- GaSb (gallium antimonide) (F4̄3m, No. 216), (111) ISF, under 3% tensile strain along the plane's normal, counting the work against that constant stress: PBEsol on r2SCAN geometries (remark: not checked against measurements) fault energy 38.9 mJ/m²
- hydroxyl-covered monoclinic ZrO₂(1̄11) with 4.5 bridged OH groups per nm², band of the antisymmetric Mo-O stretch of O bonded to Mo and Zr (2 modes per cell) at the reacting site after the step O-H* + MoO2Cl2 → O-MoO2Cl* + HCl, 1.3 nm² cell: r2SCAN+rVV10 (remark: such values missed their lab check in r2SCAN+rVV10; the product may have lower forms) harmonic wavenumber of the band's lowest mode 818 cm-1, harmonic wavenumber of the band's highest mode 833 cm-1, harmonic wavenumber (as seen by a field normal to the surface) 832 cm-1, harmonic wavenumber (as seen by a field parallel to the surface) 824 cm-1
- H₂PO₄⁻-assisted hydrolysis of the Si–O bond in Si(OSiH₃)₂(OH)-OSiH₃ (SiO₂ cluster model) in aqueous solution, 3 further explicit waters, etchant at 1 mol/L, associative path: r2SCAN-D4/SMD//B3LYP-D4 (remark: this method missed its lab check) Gibbs energy of the product complex relative to the separated reactants (25 °C) 19.4 kJ/mol
- B11 TiCu: DFT-PBEsol lattice constant a 3.077 Å, lattice constant c 5.8389 Å; vs measured: a = 3.118, c = 5.921 Å (θ-CuTi)